DFT results

CuCo₃Ni₂ (Amm2, no. 38) was studied in PET-OMat-S (machine-learned potential), where its lowest optical phonon at the zone centre (negative if imaginary) equals 102.5 cm⁻¹.
Within GFN1-xTB (tight binding), Ir₇Zn (Fm3̄m, no. 225) is found to have a lowest optical phonon at the zone centre (negative if imaginary) of 10.83 cm⁻¹.
MnCo₄MgAl₂ (Pmmm, no. 47) was studied in PET-OMat-S (machine-learned potential), where its lowest optical phonon at the zone centre (negative if imaginary) equals 108.6 cm⁻¹.
Within SevenNet-l3i5 (machine-learned potential), PbSn₄Se₅ (C2/m, no. 12) is found to have a lowest optical phonon at the zone centre (negative if imaginary) of -35.89 cm⁻¹.
CrSn2TaO8 (Immm) was studied in MACE-MPA-0 (machine-learned potential), where its lowest optical phonon at the zone centre (negative if imaginary) equals 78.25 cm⁻¹.
Within DFT-PBEsol, YCrPt₆ (P4/mmm, no. 123) is found to have a lowest optical phonon at the zone centre (negative if imaginary) of 82.74 cm⁻¹.
Within SevenNet-0 (machine-learned potential), rutile-type palladium difluoride (P4₂/mnm, no. 136) is found to have a lowest optical phonon at the zone centre (negative if imaginary) of 42.10 cm⁻¹.
Within rVV10, C10H6O6 (C2/c) (at 1.5 GPa) is found to have a lowest optical phonon at the zone centre (negative if imaginary) of 65.81 cm⁻¹.
Ti₅W₃CN₃ (Imm2, no. 44) was studied in SevenNet-l3i5 (machine-learned potential), where its lowest optical phonon at the zone centre (negative if imaginary) equals -85.91 cm⁻¹.
C7Cl5N (Pc) was studied in PET-MAD-S 1.6+D3(BJ) (machine-learned potential), where its lowest optical phonon at the zone centre (negative if imaginary) equals 15.72 cm⁻¹.
Within MACE-MPA-0 (machine-learned potential), Y₂ZrN₃ (P3̄m1, no. 164) is found to have a lowest optical phonon at the zone centre (negative if imaginary) of 113.1 cm⁻¹.
Within PET-MAD-S 1.6+D3(BJ) (machine-learned potential), C2H8FN4O4P (Cc) (at 4.5 GPa) is found to have a lowest optical phonon at the zone centre (negative if imaginary) of 34.99 cm⁻¹.
Sn₄GeS₄Se₆ (P3m1, no. 156) was studied in MACE-MPA-0+D3(BJ) (machine-learned potential), where its lowest optical phonon at the zone centre (negative if imaginary) equals 12.10 cm⁻¹.
Within DFT-PBEsol, Pd₂GaPb₃ (Fmm2, no. 42) is found to have a lowest optical phonon at the zone centre (negative if imaginary) of 44.04 cm⁻¹.
Within PET-OMat-S (machine-learned potential), Hf₂CuCo₃ (P6₃/mmc, no. 194) is found to have a lowest optical phonon at the zone centre (negative if imaginary) of 46.39 cm⁻¹.
Within BLYP, LaCsSeTe (R3m, no. 160) is found to have a lowest optical phonon at the zone centre (negative if imaginary) of 43.73 cm⁻¹.